With GGA-PBEsol, we obtain for a sheet of ZrSnSe4 (+2.4% uniaxial strain in its plane, at right angles to a shortest lattice vector, other dimensions held) a work function of 6.00 eV.